Computed values

When FrCs4HBr4 (space group I4/m) is calculated with DFT (r2SCAN), the volume is 47 Å³/atom.

When trigonal Al₃P₂As (space group #156) (-0.75% uniaxial strain along [1-100]) is calculated with DFT (r2SCAN), the lattice constant a is 3.897 Å, the lattice constant c is 9.607 Å, the density is 2.848 g/cm³, the mean distance to the nearest neighbour is 2.379 Å, the shortest distance from Al to its first shell of neighbours is 2.369 Å and the longest distance from Al to its first shell of neighbours is 2.452 Å.

When tetragonal ordered Sc₀.₅Al₀.₅N (space group #123) is calculated with N12, the volume is 10 Å³/atom.

When BaAl2Si2O8 (space group P-3) is calculated with AM05, the formation energy is -2.9 eV/atom. Measurements on BaAl2Si2O8 (phase not stated) find a formation enthalpy of -4222.1 kJ/mol (298 K).

We ran DFT-PBEsol on trigonal MgZn₅Se₆ (space group #156) and found that its bulk modulus is 61 GPa.

When tetragonal ordered Nb₀.₁₂₅Ta₀.₈₇₅ (space group #123) is calculated with LDA (VWN), the density of states within about 0.2 eV of the Fermi level is 1.421 states/eV per atom.

We ran optB88-vdW on hexagonal IrRh (space group #187) (remark: without LO-TO splitting) and found that its highest zone-center phonon frequency is 218 cm-1.

When monoclinic La₆As₂SbP₃ (space group #12) is calculated with DFT-PBEsol, the transverse speed of sound in a polycrystal is 2.653 km/s and the elastic Debye temperature is 287.7 K.

When P4Se4Br3Cl (space group Cm) is calculated with rVV10, the mean electron effective mass is 0.50 m_e.

When orthorhombic HgSnSe (space group #67) (-2% biaxial strain in the (001) plane) is calculated with r2SCAN+rVV10, the lattice constant a is 5.793 Å, the lattice constant b is 5.886 Å, the lattice constant c is 9.008 Å, the density is 8.612 g/cm³, the mean distance to the nearest neighbour is 2.817 Å and the shortest distance from Hg to its first shell of neighbours is 2.897 Å.

We ran HISS on tetragonal Mg₂Y₆Ga₃Si (space group #107) (-0.8% biaxial strain in the (001) plane) and found that its volume is 24 Å³/atom.

We ran hybrid DFT (HSE06) on tetragonal Sc₄CS₃ (space group #139) (remark: without LO-TO splitting) and found that its highest zone-center phonon frequency is 541 cm-1.

When rhombohedral Be₃CdS₃Se (space group #160) is calculated with DFT (r2SCAN), the hole mass (harmonic mean over directions) is 0.513 m_e.

When hexagonal titanium nitride (space group #187) (on the lattice of MoN) is calculated with DFT (LDA), the density of states within about 0.2 eV of the Fermi level is 0.980 states/eV per atom, the mean Fermi velocity is 2.360 10⁵ m/s, the spin polarisation near the Fermi level is 2.09 % and the largest spin moment on one atom is 0.143 μB.

We ran DFT-PBEsol on tetragonal CaSnSe₂ (space group #123) and found that its bulk modulus is 54 GPa.

We ran PET-MAD-S 1.6+D3(BJ) (machine-learned potential) on monoclinic CsZnAs (space group #12) (at 2 GPa) and found that its volume is 29 Å³/atom.

We ran MS-B86bl on orthorhombic dimolybdenum nitride (space group #59) and found that its density of states within about 0.4 eV of the Fermi level is 0.394 states/eV per atom.

We ran DFT (r2SCAN) on tetragonal aluminum monoxycarbide (space group #122) (-1% uniaxial strain along [100]) and found that its lattice constant c is 9.189 Å, its density is 3.061 g/cm³, its mean distance to the nearest neighbour is 1.920 Å, its shortest distance from Al to its first shell of neighbours is 1.907 Å, its longest distance from Al to its first shell of neighbours is 1.964 Å and its mean transverse strain is 0.396 %. Experimentally, unstrained Al2CO (wurtzite, P63mc) has a density of 3.09 g/cm³ (X-ray density).

We ran DFT (LDA) on tetragonal HfTiMoCu (space group #99) and found that its density of states within about 0.2 eV of the Fermi level is 0.864 states/eV per atom and its mean Fermi velocity is 3.513 10⁵ m/s.

When rhombohedral CrPdFe₃Ni (space group #160) is calculated with PET-OMat-S (machine-learned potential), the transverse speed of sound in a polycrystal is 3.109 km/s and the elastic Debye temperature is 443.0 K.

We ran optB88-vdW on monoclinic Rb₂AuAgSe₂ (space group #12) and found that its mean electron effective mass is 0.62 m_e.

When WCoPt (space group Imm2) (-2% uniaxial strain along [010]) is calculated with DFT-PBEsol (remark: without LO-TO splitting), the highest zone-center phonon frequency is 234 cm-1.

When Zn6S3Se2Te (space group P31m) is calculated with DFT (r2SCAN), the lowest optical phonon at the zone centre (negative if imaginary) is 59.46 cm⁻¹, the mean lattice thermal conductivity at 300 K is 11.76 W/(m K), the lattice thermal conductivity across the c axis at 300 K is 11.90 W/(m K), the lattice thermal conductivity along the c axis at 300 K is 11.46 W/(m K) and the mean lattice thermal conductivity at 300 K with a single isotope of each element is 12.22 W/(m K).

When trigonal ordered Rb₀.₅K₂.₅P (space group #156) (+1.5% biaxial strain in the (0001) plane, other dimensions held) is calculated with PET-OMat-S+D3(BJ) (machine-learned potential), the energy relative to the unstrained cell is 1.916 meV/atom and the mean in-plane stress, positive in tension is 0.567 GPa.

When rhombohedral ordered MgS₀.₅Te₀.₅ (space group #160) (+3% biaxial strain in the (0001) plane) is calculated with DFT (r2SCAN), the strain normal to the (0001) plane is -2.083 %.

We ran r2SCAN-L on tetragonal vanadium monoxide (space group #129) (+1.5% shear strain between [100] and [001]) and found that its density of states within about 0.2 eV of the Fermi level is 0.711 states/eV per atom, its mean Fermi velocity is 3.503 10⁵ m/s, its energy relative to the unstrained cell is -0.227 meV/atom and its shear stress is -0.197 GPa.

We ran DFT (r2SCAN) on rhombohedral Al₅As₂Bi₃ (space group #160) (remark: doubtful: the gap is so narrow that the bands may be crossed or inverted) and found that its calculated band gap is 0.1 eV.

When orthorhombic PdMn₃B₂ (space group #42) is calculated with r2SCAN+rVV10, the net magnetic moment is 1.6 μB/atom.

When orthorhombic ordered Hf₀.₅Ti₀.₅Si (space group #38) is calculated with SG4, the density of states within about 0.2 eV of the Fermi level is 0.313 states/eV per atom, the mean Fermi velocity is 3.907 10⁵ m/s, the Drude plasma energy (mean over directions) is 3.274 eV and the resistivity times mean free path, ρλ (mean over directions) is 23.15 10⁻¹⁶ Ω m².

We ran HISS on cubic LiFe₂Si (space group #225) and found that its net magnetic moment is 1.6 μB/atom.

We ran PET-OMat-S (machine-learned potential) on tetragonal K₂Sr₂AsP (space group #115) and found that its shear modulus (Hill average) is 12.17 GPa, its Young's modulus (Hill average) is 31.47 GPa, its elastic constant C11 is 40.22 GPa, its elastic constant C12 is 23.13 GPa, its elastic constant C13 is 12.66 GPa and its elastic constant C33 is 51.13 GPa.

We ran DFT-PBEsol on orthorhombic MgZn₂S₂Te (space group #44) and found that its calculated smallest direct gap is 1.216 eV.